Simulation summary

formula  space group  theory  remark  direct absorption edge (α = 1 μm⁻¹) [eV]  computed offset of the absorption onset above the band gap [eV]  direct absorption edge (α = 10 μm⁻¹) [eV]  α_dir(589 nm) [per μm]  ideal PCE at 0.5 μm absorber thickness (direct transitions only) [%]
LiCo(CO3)2  R-3  r2SCAN+U shifted to the HSE06 gap  -  4.32  0.09  4.38  0.00  0.0
Tl2PuF6  No. 136  r2SCAN shifted to the HSE06 gap  -  3.41  0.09  5.76  0.00  0.7
C14H11ClN2OS  No. 2  r2SCAN+rVV10 shifted to the HSE06 gap  -  3.61  0.23  4.05  0.00  0.9
Na5GdMo4O16  No. 88  r2SCAN shifted to the HSE06 gap  -  5.51  0.10  5.61  0.00  0.0
C5H4MgN2O5  No. 4  r2SCAN+rVV10 shifted to the HSE06 gap  -  4.68  0.06  4.69  0.00  0.0
C10H18FNO3  No. 4  r2SCAN+rVV10 shifted to the HSE06 gap  -  6.64  0.10  6.87  0.00  0.0
Na3CoSc3O8  No. 166  r2SCAN+U shifted to the HSE06 gap  -  3.34  0.31  3.57  0.00  2.0
Ra3TiO5  No. 140  r2SCAN shifted to the HSE06 gap  -  4.73  0.57  5.50  0.00  0.0
C10H24Br6Ga2P2  No. 2  r2SCAN+rVV10 shifted to the HSE06 gap  -  5.37  0.01  5.70  0.00  0.0
RhSi2O(PO4)3  No. 150  r2SCAN shifted to the HSE06 gap  -  4.64  0.26  6.46  0.00  0.0
beta-copper(II) phosphinate  -  r2SCAN+rVV10 shifted to the HSE06 gap  -  4.31  0.04  4.37  0.00  0.0
CH3I  No. 62  r2SCAN+rVV10 shifted to the HSE06 gap  -  4.73  0.28  5.12  0.00  0.0
MgNpCl6  No. 148  r2SCAN+rVV10 shifted to the HSE06 gap  -  3.43  0.07  4.45  0.00  1.2
AgBF4  Cmcm  r2SCAN shifted to the HSE06 gap  -  6.02  0.71  9.30  0.00  0.0
LiMgCl3  C2/m  r2SCAN shifted to the HSE06 gap  -  7.08  0.07  7.84  0.00  0.0
K2AgYBr6  No. 14  r2SCAN+rVV10 shifted to the HSE06 gap  -  4.82  0.27  4.99  0.00  0.0
PbHClF2  No. 11  r2SCAN shifted to the HSE06 gap  -  5.46  0.25  5.68  0.00  0.0
C15H14ClN5O4  C2/c  r2SCAN+rVV10 shifted to the HSE06 gap  -  3.48  0.04  3.52  0.00  1.4
ZnNi2TeO6  Pnnm  r2SCAN+U shifted to the HSE06 gap  -  3.51  0.40  4.73  0.00  1.3
TaCl4F  I-4  r2SCAN+rVV10 shifted to the HSE06 gap  -  4.37  0.04  4.53  0.00  0.0
orthoferrite SmFeO3  Pnma  r2SCAN+U shifted to the HSE06 gap  4f levels left out  3.75  0.12  3.96  0.00  0.5
KLiWO4·H2O  No. 61  r2SCAN shifted to the HSE06 gap  -  6.83  0.03  6.90  0.00  0.0
Rb3CeY2S6  No. 12  r2SCAN+rVV10 shifted to the HSE06 gap  -  3.17  0.22  5.46  0.00  2.5
Na2MgCoF7  Imma  r2SCAN+U shifted to the HSE06 gap  -  4.35  0.02  5.18  0.00  0.0
Sr2TiSnO6  No. 12  r2SCAN shifted to the HSE06 gap  -  4.89  0.20  5.13  0.00  0.0
BaCeO3  Imma  r2SCAN shifted to the HSE06 gap  -  4.46  0.34  4.65  0.00  0.0
orthorhombic La2CoO4  No. 64  r2SCAN+U shifted to the HSE06 gap  -  3.62  0.31  4.82  0.00  0.7
Sr2ScGaO5  No. 36  r2SCAN shifted to the HSE06 gap  -  5.11  0.18  6.02  0.00  0.0
AlAsO4 (aluminum orthoarsenate)  No. 4  r2SCAN shifted to the HSE06 gap  -  7.30  1.02  7.60  0.00  0.0
PaBrCl3  No. 12  r2SCAN+rVV10 shifted to the HSE06 gap  -  3.40  0.36  5.28  0.00  1.5
CdC5ONH5Cl2  C2/c  r2SCAN+rVV10 shifted to the HSE06 gap  -  5.13  0.56  5.17  0.00  0.0
La2CoF8  No. 12  r2SCAN+U shifted to the HSE06 gap  -  5.99  0.96  8.61  0.00  0.0